formula  space group  system  theory  remark  result  experiment
Sr2AuIn7  P4mm  neutral boron at an interstitial site (B_i), simulation box of 30 atoms  r2SCAN+rVV10  -  DOS within ~0.4 eV of E_F 0.289 states/eV per atom  -
ordered SrMg0.25Zn0.75  Pmm2  neutral antisite magnesium on the strontium sublattice (Mg_Sr) (next to 7 Zn), 32-atom cell, chemical potentials of the pure elements  optPBE-vdW  doubtful: it includes the strain energy of another functional's geometry  formation enthalpy 0.58 eV  -
BaSr2O3  Immm  (100) surface plane, 5.5 Å thin film  DFT-PBEsol  -  surface energy per unit area 1.25 J m-2  -
Y6GeTe3Se2  C2/m  (010) surface plane, 6.2 Å thin film  HSE12s  doubtful: it includes the strain energy of another functional's geometry  surface energy per unit area 0.80 J m-2  -
Sc2Co3Al  R-3m  silicon substitutional on aluminum (Si_Al), site fraction 1/4  MACE-MPA-0 (machine-learned potential)  -  energy of substitution -1.02 eV  -
MgTi2Pt2  P4/mbm  -  EAM (force field)  doubtful: it relaxed to a cell whose proportions differ from the given one's by over 8%  lowest zone-center optical phonon frequency (negative if imaginary) 15.47 cm^-1  -
Ga2SeS  -  neutral S-on-Ga antisite (next to 1 Ga, 2 S and 1 Se) in a sheet, 32-atom cell, from the pure elements  MACE-MPA-0 (machine-learned potential)  -  formation enthalpy 2.60 eV  -
Sn2NiF6  P-3  (10-10) surface plane, 10.1 Å thin film  DFT (r2SCAN)  -  surface energy per unit area 0.30 J m-2  -
Sr2CuGa  R3m  -  PET-MAD-S 1.6 (machine-learned potential)  without LO-TO splitting  top zone-centre optical mode 173 cm^-1  -
RhClI2  C2/m  isolated sheet, thickness 1 layer  HSE06+D3  -  energy of cleavage 0.15 J m-2  -
TiW6  R-3m  tantalum substitutional on titanium (Ta_Ti), site fraction 1/4  hybrid DFT (HSE06)  doubtful  energy of substitution -0.07 eV  -
MnPd10  C2/m  (001) surface plane, 5.9 Å thin film  DFT (r2SCAN)  doubtful  surface energy per unit area 1.83 J m-2  -
Sc5As4S  I4/m  antimony substitutional on arsenic (Sb_As), site fraction 1/16  PET-OMat-S (machine-learned potential)  -  energy of substitution 1.24 eV  -
NbMo4Pt2Cu  P-4m2  Pd substituting for Cu, 1 in 4  DFT (r2SCAN)  -  a-axis length 4.952 Å; c-axis lattice parameter 5.039 Å; mean dopant–neighbour distance over the 14 closest atoms 2.892 Å; atomic volume change ΔΩ/Ω_0 0.549 %  -
GeTe  P2_1  -  r2SCAN+D3(BJ)  -  computed bandgap energy 0.00 eV  GeTe (R3m): optical gap 0.8 eV (crystalline, approximate absorption edge, probably Burstein-shifted above the true gap)
YCuTe2  P2/m  phosphorus substitutional on tellurium (P_Te) (next to 2 Cu), site fraction 1/16  PET-MAD-S 1.6+D3(BJ) (machine-learned potential)  -  energy of substitution 0.44 eV  -